Simulation summary

Sn5S6Se4, As substituting for S (site 2 of 3) in a sheet, 1 in 12
functional: DFT (PBEsol)
remark: doubtful
net spin moment of the cell: 0.320 μB
largest spin moment on one atom: 0.069 μB

monoclinic ScGa5Al2N8 (Cm), neutral vacancy on the N sublattice (VN) (site 1 of 8), supercell of 32 atoms
functional: DFT (r2SCAN)
net spin moment of the cell: 1 μB
largest spin moment on one atom: 0.111 μB

CrAuSe4 (P2/m), Mo substituting for Cr, 1 in 4
functional: r2SCAN+rVV10
net spin moment of the cell: 0.000 μB
largest spin moment on one atom: 3.044 μB

monoclinic MgScSnN3 (Cc), C dopant on a N site (CN) (next to 1 Mg, 2 Sc and 1 Sn), substituted fraction x = 1/24
functional: DFT (PBEsol)
net spin moment of the cell: 1 μB
largest spin moment on one atom: 0.440 μB

monoclinic BaZrGeO5 (C2/c), Bi dopant on a Ge site (BiGe), substituted fraction x = 1/4
functional: DFT (r2SCAN)
net spin moment of the cell: 1 μB
largest spin moment on one atom: 0.231 μB

HfNAt, O dopant on a N site (ON) in a sheet, substituted fraction x = 1/8
functional: r2SCAN+D3(BJ)
remark: doubtful
net spin moment of the cell: 0.333 μB
largest spin moment on one atom: 0.022 μB

beta-Si3N4, Nb dopant on a Si site (NbSi), 16.7% Nb-doped
functional: DFT (r2SCAN)
remark: doubtful
net spin moment of the cell: 0.250 μB

orthorhombic Al7P6As (Imm2), neutral vacancy on the P sublattice (VP) (site 1 of 3), supercell of 28 atoms
functional: PBEsol+D3(BJ)
remark: doubtful
net spin moment of the cell: 0.333 μB
largest spin moment on one atom: 0.024 μB

rhombohedral RaB2PbO6 (R-3), neutral F interstitial (F_i), supercell of 30 atoms
functional: DFT (PBEsol)
net spin moment of the cell: 1 μB
largest spin moment on one atom: 0.078 μB

monoclinic Ca3N2 (C2/m), Si dopant on a N site (SiN) (site 2 of 3), substituted fraction x = 1/12
functional: DFT (r2SCAN)
net spin moment of the cell: 1 μB
largest spin moment on one atom: 0.376 μB

rhombohedral Ba3Cr2S6 (R-3c), Cs dopant on a Ba site (CsBa), substituted fraction x = 1/12
functional: DFT (PBEsol)
remark: not the ground state
net spin moment of the cell: 23 μB
largest spin moment on one atom: 2.711 μB

YCuS2 (P21/c), neutral H interstitial, 32-atom cell
functional: DFT (r2SCAN)
net spin moment of the cell: 1 μB
largest spin moment on one atom: 0.185 μB

monoclinic MgSnSi2O7 (C2), Ga dopant on a Si site (GaSi), substituted fraction x = 1/6
functional: vdW-DF2
net spin moment of the cell: 1 μB
largest spin moment on one atom: 0.173 μB

monoclinic ZrSe2Br2 (C2/m), S dopant on a Br site (SBr), substituted fraction x = 1/12
functional: RS-DDH
net spin moment of the cell: 0.997 μB
largest spin moment on one atom: 0.233 μB

MgAl2O4 (Cmcm), C substituting for O (next to 3 Al), 1 in 24
functional: DFT (PBEsol)
net spin moment of the cell: 2 μB
largest spin moment on one atom: 0.996 μB

monoclinic Sb4O5Cl2 (P21/c), Se dopant on a Cl site (SeCl), substituted fraction x = 1/8
functional: DFT (PBEsol)
net spin moment of the cell: 1 μB
largest spin moment on one atom: 0.354 μB